Relaxed structures from a DFT study of SiH2I adsorbed on Si-terminated PtSi(011) (axes b < a < c) precovered with 5.1 F per nm²

They can include metastable forms and reference structures, such as a clean host or a free molecule. Learned potentials proposed many of the starting structures, and made any amorphous part.

A slab (F8H2IPt48Si49), relaxed in rev-vdW-DF2 with the first 48 atoms held:
108
Lattice="13.2958 0 0 -5.9615 11.8844 0 0 0 25" pbc="T T F"
Si 6.135 1.099 6
Si 12.101 1.52 6
Si 1.321 4.07 6
Si 7.286 4.491 6
Si -3.494 7.041 6
Si 2.472 7.462 6
Si 4.988 10.012 6
Si -2.342 10.433 6
Pt 3.877 0.831 6.859
Pt 8.06 2.352 6.859
Pt -0.938 3.802 6.859
Pt 3.245 5.323 6.859
Pt 7.544 6.773 6.859
Pt -1.569 8.294 6.859
Pt 2.729 9.744 6.859
Pt 6.912 11.265 6.859
Pt 10.164 0.376 7.21
Pt 1.167 1.826 7.21
Pt 5.35 3.347 7.21
Pt 9.648 4.797 7.21
Pt 0.535 6.318 7.21
Pt 4.834 7.768 7.21
Pt -4.279 9.289 7.21
Pt 0.019 10.739 7.21
Si 7.906 0.108 8.069
Si 10.422 2.658 8.069
Si 3.091 3.079 8.069
Si 5.607 5.629 8.069
Si -1.723 6.051 8.069
Si 0.793 8.601 8.069
Si 6.758 9.022 8.069
Si -4.021 11.572 8.069
Si 4.608 0.151 9.099
Si 7.124 2.701 9.099
Si -0.206 3.122 9.099
Si 2.31 5.672 9.099
Si 8.275 6.093 9.099
Si -2.505 8.643 9.099
Si 3.461 9.065 9.099
Si 5.977 11.615 9.099
Pt 0.567 0.984 9.958
Pt 4.866 2.433 9.958
Pt 9.049 3.955 9.958
Pt 0.051 5.405 9.958
Pt 4.234 6.926 9.958
Pt 8.533 8.376 9.958
Pt -0.58 9.897 9.958
Pt 3.719 11.347 9.958
Pt 6.938 0.478 10.269
Pt 11.154 1.966 10.274
Pt 2.139 3.414 10.265
Pt 6.374 4.925 10.27
Pt -2.695 6.41 10.27
Pt 1.544 7.895 10.255
Pt 5.798 9.381 10.267
Pt -3.268 10.864 10.263
Si 4.126 4.613 11.046
Si -1.973 4.268 11.076
Si 6.525 7.238 11.074
Si -0.705 7.593 11.067
Si 1.713 10.21 11.055
Si 7.789 10.567 11.074
Si 2.882 1.26 11.162
Si 8.902 1.672 11.177
Si -0.465 1.209 12.271
Si 5.565 1.631 12.284
Si 8.027 4.152 12.315
Si 0.674 4.592 12.263
Si 3.233 7.176 12.261
Si 9.192 7.572 12.291
Si -1.627 10.142 12.29
Si 4.404 10.549 12.261
Pt 1.523 2.401 13.044
Pt 5.666 3.951 13.037
Pt 0.87 6.902 13.029
Pt 0.418 11.264 13.001
Pt 10.501 0.976 13.056
Pt 2.971 4.913 13.092
Pt 10.006 5.348 13.074
Pt 5.223 8.343 13.063
Pt 2.449 9.323 13.139
Pt -3.933 9.902 13.063
Pt -1.256 3.39 13.166
Pt 7.247 6.369 13.169
Pt -1.812 7.833 13.158
Pt 6.692 10.811 13.171
Pt 3.63 0.509 13.349
Pt 7.807 1.904 13.492
Si 1.284 0.17 14.1
Si 3.706 2.862 14.119
Si -1.029 5.693 14.09
Si 4.963 6.114 14.073
Si 7.465 8.665 14.108
Si 0.177 9.017 14.056
Si 2.725 11.587 14.078
Si 9.817 3.14 14.197
F 4.679 6.218 15.648
F 2.965 11.295 15.643
F 1.037 0.294 15.683
F 3.699 3.095 15.712
F -0.779 5.537 15.666
F 7.705 8.499 15.686
F -0.014 9.064 15.65
Si 6.955 1.968 15.751
F 9.76 3.353 15.795
I 4.987 0.296 16.077
H 6.37 3.252 16.227
H 7.843 1.417 16.81

A slab (F8H2IPt48Si49), relaxed in rev-vdW-DF2 with the first 48 atoms held:
108
Lattice="13.2958 0 0 -5.9615 11.8844 0 0 0 25" pbc="T T F"
Si 6.135 1.099 6
Si 12.101 1.52 6
Si 1.321 4.07 6
Si 7.286 4.491 6
Si -3.494 7.041 6
Si 2.472 7.462 6
Si 4.988 10.012 6
Si -2.342 10.433 6
Pt 3.877 0.831 6.859
Pt 8.06 2.352 6.859
Pt -0.938 3.802 6.859
Pt 3.245 5.323 6.859
Pt 7.544 6.773 6.859
Pt -1.569 8.294 6.859
Pt 2.729 9.744 6.859
Pt 6.912 11.265 6.859
Pt 10.164 0.376 7.21
Pt 1.167 1.826 7.21
Pt 5.35 3.347 7.21
Pt 9.648 4.797 7.21
Pt 0.535 6.318 7.21
Pt 4.834 7.768 7.21
Pt -4.279 9.289 7.21
Pt 0.019 10.739 7.21
Si 7.906 0.108 8.069
Si 10.422 2.658 8.069
Si 3.091 3.079 8.069
Si 5.607 5.629 8.069
Si -1.723 6.051 8.069
Si 0.793 8.601 8.069
Si 6.758 9.022 8.069
Si -4.021 11.572 8.069
Si 4.608 0.151 9.099
Si 7.124 2.701 9.099
Si -0.206 3.122 9.099
Si 2.31 5.672 9.099
Si 8.275 6.093 9.099
Si -2.505 8.643 9.099
Si 3.461 9.065 9.099
Si 5.977 11.615 9.099
Pt 0.567 0.984 9.958
Pt 4.866 2.433 9.958
Pt 9.049 3.955 9.958
Pt 0.051 5.405 9.958
Pt 4.234 6.926 9.958
Pt 8.533 8.376 9.958
Pt -0.58 9.897 9.958
Pt 3.719 11.347 9.958
Pt 6.942 0.466 10.259
Pt 11.178 1.952 10.267
Pt 2.126 3.436 10.261
Pt 6.36 4.926 10.26
Pt -2.7 6.407 10.258
Pt 5.789 9.385 10.277
Pt -3.269 10.869 10.267
Pt 1.542 7.883 10.371
Si 2.852 1.297 11.072
Si 8.936 1.644 11.072
Si -1.956 4.268 11.06
Si 4.113 4.618 11.07
Si 6.517 7.241 11.063
Si -0.719 7.596 11.052
Si 1.706 10.208 11.088
Si 7.785 10.56 11.082
Si -0.447 1.209 12.29
Si 5.519 1.616 12.28
Si 8.035 4.165 12.277
Si 0.717 4.639 12.327
Si 3.21 7.157 12.289
Si 9.203 7.589 12.281
Si -1.609 10.117 12.274
Si 4.388 10.534 12.296
Pt 5.692 3.924 13.035
Pt 10.015 5.36 13.038
Pt 0.406 11.308 13.022
Pt 10.501 0.959 13.068
Pt 1.541 2.401 13.066
Pt -1.241 3.391 13.143
Pt 7.265 6.355 13.127
Pt -1.785 7.813 13.144
Pt 5.211 8.32 13.083
Pt -3.948 9.891 13.069
Pt 3.563 0.418 13.161
Pt 7.83 1.889 13.161
Pt 3.034 4.88 13.174
Pt 2.438 9.338 13.186
Pt 6.681 10.813 13.179
Pt 0.938 6.897 13.498
Si 1.3 0.16 14.111
Si 3.797 2.706 14.09
Si 9.787 3.121 14.087
Si 5.049 6.063 14.096
Si 7.466 8.661 14.098
Si 0.089 9.123 14.089
Si 2.64 11.636 14.105
Si -1.099 5.661 14.154
F -0.282 9.486 15.607
F 1.058 0.306 15.689
F 4.035 2.55 15.668
F 9.536 3.263 15.663
F -1.102 5.323 15.726
F 5.01 6.061 15.701
F 7.712 8.454 15.669
F 2.846 11.469 15.687
Si 1.852 6.634 15.754
H 3.076 7.469 15.833
H 2.175 5.188 15.95
I 0.589 7.251 17.769

A slab (F8Pt48Si48), relaxed in rev-vdW-DF2 with the first 48 atoms held:
104
Lattice="13.2958 0 0 -5.9615 11.8844 0 0 0 25" pbc="T T F"
Si 6.135 1.099 6
Si 12.101 1.52 6
Si 1.321 4.07 6
Si 7.286 4.491 6
Si -3.494 7.041 6
Si 2.472 7.462 6
Si 4.988 10.012 6
Si -2.342 10.433 6
Pt 3.877 0.831 6.859
Pt 8.06 2.352 6.859
Pt -0.938 3.802 6.859
Pt 3.245 5.323 6.859
Pt 7.544 6.773 6.859
Pt -1.569 8.294 6.859
Pt 2.729 9.744 6.859
Pt 6.912 11.265 6.859
Pt 10.164 0.376 7.21
Pt 1.167 1.826 7.21
Pt 5.35 3.347 7.21
Pt 9.648 4.797 7.21
Pt 0.535 6.318 7.21
Pt 4.834 7.768 7.21
Pt -4.279 9.289 7.21
Pt 0.019 10.739 7.21
Si 7.906 0.108 8.069
Si 10.422 2.658 8.069
Si 3.091 3.079 8.069
Si 5.607 5.629 8.069
Si -1.723 6.051 8.069
Si 0.793 8.601 8.069
Si 6.758 9.022 8.069
Si -4.021 11.572 8.069
Si 4.608 0.151 9.099
Si 7.124 2.701 9.099
Si -0.206 3.122 9.099
Si 2.31 5.672 9.099
Si 8.275 6.093 9.099
Si -2.505 8.643 9.099
Si 3.461 9.065 9.099
Si 5.977 11.615 9.099
Pt 0.567 0.984 9.958
Pt 4.866 2.433 9.958
Pt 9.049 3.955 9.958
Pt 0.051 5.405 9.958
Pt 4.234 6.926 9.958
Pt 8.533 8.376 9.958
Pt -0.58 9.897 9.958
Pt 3.719 11.347 9.958
Pt 6.938 0.468 10.271
Pt 11.177 1.955 10.27
Pt 2.123 3.439 10.269
Pt 6.362 4.926 10.27
Pt -2.691 6.41 10.27
Pt 1.548 7.897 10.27
Pt 5.791 9.381 10.27
Pt -3.267 10.869 10.271
Si 2.851 1.296 11.079
Si 8.934 1.644 11.079
Si -1.963 4.266 11.079
Si 4.12 4.615 11.078
Si 6.518 7.237 11.078
Si -0.695 7.586 11.078
Si 1.705 10.208 11.078
Si 7.786 10.558 11.078
Si -0.456 1.205 12.29
Si 5.521 1.619 12.29
Si 8.026 4.176 12.29
Si 0.706 4.59 12.29
Si 3.212 7.147 12.29
Si 9.188 7.561 12.29
Si -1.603 10.118 12.29
Si 4.374 10.533 12.29
Pt 10.495 0.956 13.071
Pt 1.536 2.382 13.071
Pt 5.68 3.927 13.072
Pt 10.017 5.353 13.071
Pt 0.866 6.898 13.072
Pt 5.203 8.325 13.072
Pt -3.948 9.869 13.072
Pt 0.388 11.295 13.072
Pt 3.568 0.416 13.169
Pt 7.826 1.891 13.168
Pt -1.247 3.387 13.168
Pt 3.012 4.862 13.167
Pt 7.235 6.358 13.168
Pt -1.802 7.833 13.168
Pt 2.42 9.329 13.168
Pt 6.679 10.803 13.168
Si 1.301 0.143 14.105
Si 3.785 2.713 14.105
Si 9.782 3.115 14.106
Si -1.03 5.684 14.105
Si 4.968 6.085 14.105
Si 7.452 8.655 14.106
Si 0.153 9.056 14.106
Si 2.637 11.627 14.105
F 1.043 0.278 15.681
F 4.016 2.549 15.683
F 9.527 3.248 15.682
F -0.796 5.514 15.682
F 4.709 6.22 15.681
F 7.686 8.485 15.682
F -0.104 9.19 15.682
F 2.873 11.456 15.682
